## the gas-phase dissociative ionization e⁻ + Co(CO)2(NO)(NMe3) → Co(CO)2(NMe3) + NO⁺ + 2 e⁻
r²SCAN-D4//ωB97X-D3(BJ) results
remark: not checked against measurements
reaction threshold energy from thermochemistry at 0 K: 12.18 eV

## beta-Ga2O3 [C2/m], Fe on Ga's site next to Zn on Ga's site, charge +2, spin 3, on the Ga site with 4 O at a mean 1.84 Å and the Ga site with 6 O at a mean 2.00 Å, about C1 symmetry, nucleus: O with 2 Ga at 1.91 to 2.05 Å and 1 Zn at 2.00 Å, 4.7 Å from the atom with the most spin
HSE06 hybrid DFT results
remark: the ground state is unsure
PAW-sphere p spin population of the atom: 0.603 electrons

## 4H-SiC(0001), with one H on each top Si atom, band of the rock of CH3 bonded to N (mixed with the antisymmetric N-C stretch of CH3 bonded to N; the 2nd highest in wavenumber of 3 such; 4 modes per cell) at the reacting site after the step Si-H* + Hf(NMe2)4 → Si-Hf(NMe2)3* + HNMe2, 1.0 nm² cell
r²SCAN+rVV10 results
remark: the product may have lower forms
intensity-weighted ⟨ν̃_harm⟩: 1141 cm⁻¹
harmonic wavenumber after deuteration (H → D): 947 cm⁻¹

## amorphous InGaZnO_x (In/Ga/Zn molar ratio 1/4/1), O atom (neighbours Ga at 1.83 Å (which has 4 O), Ga at 1.90 Å (4 O), Zn at 2.00 Å (4 O); 2.4 Å from the defect) at an O vacancy (charge +2; the missing O was bonded to 2 Ga and 1 Zn; nearest metals Ga at 2.3 Å, Zn at 2.4 Å, Ga at 2.6 Å, Ga at 3.5 Å and Ga at 3.6 Å), 1 eV broadening, energies calibrated against the measured ZnO peak
r²SCAN with a full core hole results
remark: not checked against measurements; a learned potential made the glass
O K-edge absorption cross section at the 1st of 4 peaks: 1.15 Mb
cross section at the 2nd of 4 maxima in the O K-edge NEXAFS: 0.88 Mb
O K-edge XAS peak height (absolute cross section, 3rd of 4 peaks): 0.45 Mb
O K-edge XAS intensity at the top of peak 4 of 4 (as a cross section): 0.43 Mb